At the PET-OMAD-S (machine-learned potential) level, Ni2Ga2Al (space group P-3m1) (remark: without LO-TO splitting) shows a top zone-centre optical mode of 357 cm^-1.
According to hybrid DFT (HSE06), Ti2CuZn (space group I4/mmm) (remark: without LO-TO splitting) has a top zone-centre optical mode of 277 cm^-1.
According to SevenNet-0+D3(BJ) (machine-learned potential), BaHfSiO5 (space group C2/c) (remark: without LO-TO splitting) has a top zone-centre optical mode of 925 cm^-1.
At the DFT (r2SCAN) level, SrCa5Sb3At3 (space group Cm) (at 6 GPa) (remark: without LO-TO splitting) shows a top zone-centre optical mode of 229 cm^-1.
According to PET-OMat-S (machine-learned potential), Ti2GaN (space group R-3m) (+1.5% shear strain between [1-100] and [0001]) (remark: without LO-TO splitting) has a top zone-centre optical mode of 600 cm^-1.
According to MACE-MPA-0 (machine-learned potential), Ba2AgCu (space group R3m) (-3% biaxial strain in the (11-20) plane, other dimensions held) (remark: without LO-TO splitting) has a top zone-centre optical mode of 137 cm^-1.
At the DFT (PBEsol) level, In4AlAs5 (space group Imm2) (remark: without LO-TO splitting) shows a top zone-centre optical mode of 336 cm^-1.
According to PET-OMAD-S (machine-learned potential), molybdenum triboride (space group R-3m) (remark: without LO-TO splitting) has a top zone-centre optical mode of 965 cm^-1.